Y3Ag3TeS8 in R-3m by DFT (r2SCAN) -> mean atomic volume 22.8 Å3/atom
Na2RhH2F8 in C2/m, no. 12 by r2SCAN shifted to the HSE06 gap -> refractive index n (λ → ∞) 1.55, electronic contribution to the dielectric constant 2.41, real refractive index (589 nm) 1.58, zero-frequency electronic birefringence Δn(0) 0.043, refractive-index anisotropy at 589 nm 0.056, photon energy hν at the 1 per micron onset of direct absorption 2.58 eV
Mg5Zn4Sn in P4/mmm, no. 123 by DFT (r2SCAN) -> plasma frequency 8.09 eV, rms electron group velocity at E_F 11.9 ×10⁵ m/s, product of electrical resistivity ρ and carrier mean free path λ 9.53 ×10⁻¹⁶ Ω m², min. plasma freq. 7.51 eV, maximum plasma frequency 8.36 eV, resistivity × MFP along the best axis 9.09 ×10⁻¹⁶ Ω m²
YRu2IrC in P4/mmm, no. 123 by DFT (r2SCAN) -> Re(ε) at 633 nm 16, imaginary dielectric function ε_2(633 nm) 19
Ir2NbGa in P4/mmm, no. 123 by DFT (r2SCAN) -> colour parameter L* 78, redness (a*) -2, CIE 1976 b* coordinate -4, chroma C* 5
LaIrSb in Pnma, no. 62 by DFT (r2SCAN) -> EFG V_zz (La) 3.88 ×10²¹ V/m², η of the EFG at La 0.18, La quadrupolar coupling magnitude 19.3 MHz, highest zero-field quadrupole resonance frequency of the La nuclei 4.12 MHz, EFG V_zz (Sb) 5.23 ×10²¹ V/m², η of the EFG at Sb 0.18
Sc2Pd5Pt in Pbam, no. 55 by DFT (r2SCAN) -> product of resistivity and electron mean free path along the least favourable axis 14.1 ×10⁻¹⁶ Ω m²
Rb2LiPdBr6 in R-3m by r2SCAN+rVV10 -> per-atom electron population of the occupied Rb(4p) states 6.0, centre of gravity of the occupied Rb 4p states with respect to the Fermi energy -10.34 eV, per-atom electron population of the occupied Pd(4d) states 8.7, centre of gravity of the occupied Pd 4d states with respect to the Fermi energy -3.59 eV, per-atom electron population of the occupied Br(4p) states 5.5, centre of gravity of the occupied Br 4p states with respect to the Fermi energy -2.56 eV
KTlCu2Cl6 in R-3, no. 148 by r2SCAN+rVV10 -> energy separation between the two highest valence bands 0.00 eV
NbWIr2 in Pmmm by DFT (r2SCAN) -> product of resistivity and electron mean free path along the least favourable axis 7.46 ×10⁻¹⁶ Ω m²
Cu3Mn4O12 in Im-3, no. 204 by r2SCAN+U -> E_form -1.38 eV per atom
Sm5Tb3N8 in R-3m by DFT (r2SCAN) -> E_form -1.81 eV per atom